Calculated properties

DFT (r2SCAN) run on Y2NiIrGa4 (Amm2) finished: resistivity times mean free path along worst axis = 28.2 ×10⁻¹⁶ Ω m²
DFT (r2SCAN) run on yttrium cobalt indium germanide Y7Co4InGe12 (P4/m) finished: formation energy = -0.68 eV per atom
r2SCAN+rVV10 run on silver palladium telluride AgPdTe4 (P2/m) finished: nearest neighbours (Pd–Te) = 2.64 Å, nearest neighbours (Ag–Te) = 2.79 Å
DFT (r2SCAN) run on lanthanum aluminum germanide La4AlGe (F-43m) finished: quadrupole coupling size (Ge) = 30.0 MHz, highest NQR line (Ge) = 4.99 MHz
DFT (r2SCAN) run on intermetallic PdAg2Al6 (Immm) finished: colour CIELAB (L*) = 69, colour CIELAB (a*) = 29, colour CIELAB (b*) = -12, colour CIELAB (C*) = 32
DFT (r2SCAN) run on calcium indium oxide Ca4InO5 (I4/m) finished: permittivity at 633 nm (ε1) = 3.3, permittivity at 633 nm (ε2) = 0.07
hybrid DFT (HSE06) run on holmium nickel arsenide Ho2NiAs2 (P63/mmc) (remark: 4f levels left out) finished: calculated band gap = 0.00 eV
hybrid DFT (HSE06) run on cesium hexachlorocerate(IV) (Cs2CeCl6) (P-3m1) finished: calculated least direct gap = 3.21 eV, calculated band gap with spin-orbit coupling = 3.13 eV